Ir/TiN/Ir sandwich with fcc (111) metal and a 11-plane, N-terminated B1 TiN(111) interlayer, listed from the bottom up, matched at 16:13:16 surface cells, strained by up to 0.5%, each crystal's close-packed rows turned from the last one's by 14° then 14°, the two leads aligned by r2SCAN + Landauer transport (remark: this method missed its lab check on sharp joins of pure metals; an idealized interface; a lower structure may exist) -> specific resistance 2.67 fΩ m², mean probability of electron backscattering at the interface 83.4 %, Landauer conductance per unit area 0.3126 ×10¹⁵ S/m²
polar orthorhombic (Pca21) Hf0.5Zr0.5O2 with Ga on 6.25% of the cation sites and compensating vacancies on 1.56% of the O sites, (001) film at -2% biaxial strain, one quasi-random Hf15Zr15Ga2O63 cell, single domain, axis 1 the long one and 3 along the polarization as counted from fluorite by GGA-PBEsol (remark: not checked against measurements) -> C11 396 GPa, C22 393 GPa, C33 412 GPa, C23 151 GPa, C13 125 GPa, C12 188 GPa
elementary step *NH → *H + *N on Mo(321) by r2SCAN+rVV10//rev-vdW-DF2 (remark: not checked against measurements) -> surface reaction energy ΔE, each adsorbate in its own cell -0.31 eV
Ru (elemental ruthenium) [P63/mmc], freestanding (0001) thin film (t = 0.64 nm), 3 atomic layers, with 7.9 H atoms/nm² adsorbed in an ordered layer on the top face, 300 K, current along [11-20] by PBEsol on rescaled r2SCAN geometries (remark: not checked against measurements) -> ballistic Landauer conductance per width 11.8 G₀/nm, specific ballistic conductance Gb/A 1.43 ×10¹⁵ S/m², bulk-normalized ballistic conductance per area 0.975, relative conductivity σ/σ_bulk (constant-τ approximation, same τ for both) 0.755, ballistic conductance normalised by that of the bare film for the same transport direction 0.865
amorphous In-Ga-Zn-O (In:Ga:Zn = 5:1:3), O atom (bonded to 2 In and 1 Zn; 3.20 Å from the defect) at an O vacancy (charge +2; the missing O was bonded to 4 In; nearest metals In at 2.2 Å, In at 2.4 Å, In at 2.4 Å, In at 2.4 Å and Zn at 3.6 Å) by r²SCAN (remark: not checked against measurements; a learned potential made the glass; without the cell's charged background, about 0.2 eV higher per unit of positive charge; with the core hole its sign may differ) -> O 1s BE shift (initial state only) vs. mean O BE of the defect-free film -0.58 eV, initial-state oxygen 1s core-electron binding energy minus that of the same atom without the defect 0.15 eV
amorphous In-Ga-Zn oxide (In:Ga:Zn = 1:2:1), O atom (neighbours Ga at 1.84 Å (which has 3 O), Ga at 1.90 Å (4 O), Ga at 1.92 Å (4 O); 2.83 Å from the defect) at an O vacancy (charge +1; the missing O was bonded to 3 Ga; nearest metals Ga at 1.8 Å, Ga at 1.9 Å, Ga at 2.1 Å, Zn at 2.7 Å and Ga at 3.6 Å) by r²SCAN (remark: not checked against measurements; a learned potential made the glass; this form is never the stable one in HSE06) -> isotropic component of the ¹⁷O hyperfine tensor -58.1 MHz, principal value of A(¹⁷O) with the smallest magnitude -46.1 MHz, principal ¹⁷O hyperfine coupling constant of intermediate magnitude -46.5 MHz, largest-magnitude principal value of the ¹⁷O hyperfine tensor -81.6 MHz
β-Si3N4 [P63/m], interstitial Fe, net spin 2 μB at charge 0 and 3 μB at charge -1, in a metastable form at charge -1 by r²SCAN -> configuration coordinate displacement ΔQ for the 0/-1 transition 4.48 amu^½ Å, largest single-atom relaxation between charge states 0 and -1 0.51 Å
gaseous Si(SiMe3)Cl2, name: dichloro(trimethylsilyl)silicon by ωB97M-V//ωB97X-D3(BJ) -> Si 3p character of the added electron's orbital in the geometry-optimised anion 57 %, Si 3s character of the added electron's orbital in the geometry-optimised anion 17 %, Cl 3p character of the added electron's orbital in the geometry-optimised anion 16 %, C 2p character of the added electron's orbital in the geometry-optimised anion 5 %, excess-electron orbital weight outside the occupied free-atom shells (relaxed anion) 4 %, rms radius of the anion orbital holding the extra electron after geometry relaxation 2.1 Å
methylated amorphous SiO2 (a model of SiOCH), with 2.8 Si-CH3 and 1.4 OH per nm², reaction C2H3O2* + H* → AcOH at a full inhibitor layer of acetic acid (bound by AcOH + OH* → C2H3O2* + H2O; 0.7 per nm²), 1.45 nm² cell by ωB97M-V//r2SCAN+rVV10 (remark: r2SCAN+rVV10 missed its lab check on layers' densities and losses; a lower path may exist; one patch of a glass that a learned potential made; the products lie above the transition state; the saddle may be that of another motion; the slab may have a lower form) -> kinetic barrier 0.89 eV
substitutional W on the Ta site in amorphous TaN, mean over sites by r²SCAN (remark: not checked against measurements; a learned potential made the glass) -> site-substitution energy against elemental bulk W and Ta 1.65 eV
InGaZnO4 (indium gallium zinc oxide) [P2/m], nitrogen replacing oxygen (N(O)), with its cations ordered, on the O site with 2 Ga + 2 Zn neighbours at a mean 1.99 Å, net spin 2 μB at charge +1 and 1 μB at charge 0, in a metastable form at charge 0 by HISS (remark: one charge is never the lowest (negative U); such values missed their lab check) -> photoluminescence linewidth at 0 K for recombination of a conduction-band electron with the defect in charge state +1 0.52 eV
an adatom of F on free-standing monolayer 2H-MoS2 by dielectric-dependent range-separated hybrid r2SCAN -> stable charge state at midgap Fermi level 0.00 e, q_max (stable charge states) 1 e, stable charge state, min. -1 e
bare Mo(110) surface versus an amorphous Si3N4 surface with 4.3 NH2 per nm² and 4.3 NH per nm², initial uptake of Mo(CO)6 after the inhibitor pivalic acid (100 Pa; a full layer wherever it stays), precursor at 10 Pa by transition-state theory on optB88-vdW//r2SCAN+rVV10 (no better than guessing on published processes) (remark: r2SCAN+rVV10 missed its lab check on sticking probabilities; first steps on ideal surfaces, not a film's selectivity; one patch of a glass that a learned potential made; the slab has a lower form; this approach missed its lab check on selectivity; uptake on Mo(110) is rough; uptake on Si3N4 is rough) -> decadic logarithm of the uptake rate ratio r(Mo(110))/r(Si3N4) at 250 °C -4.5, decadic logarithm of the uptake rate ratio r(Mo(110))/r(Si3N4) at 350 °C -3.4
gas-phase reaction CH3C(O)CHCCH2 → CH3CO + CH2CCH by ωB97M-V//PBE0-D3(BJ) (remark: not checked against measurements) -> ΔrH(298 K) 321.2 kJ/mol
TaBr5* + AlI3* → AlBrI3* + TaBr4* on Al3Ta(110) (Al termination) by harmonic transition-state theory on rev-vdW-DF2 (remark: this method missed its lab check on barriers; a bond is so stretched that an adsorbate may be little more than its pieces; further bonds break past the saddle) -> log10 of the reverse rate constant in s⁻¹ at 300 °C, per site at unit coverages 1.4
gas-phase ion-pair formation e⁻ + Mo(CO)5(PMe3) → Mo(CO)4(PMe3)⁻ + CO⁺ + e⁻ by PBE0-D3(BJ)//ωB97X-D3(BJ) (remark: not checked against measurements) -> thermochemical onset at 0 K 14.37 eV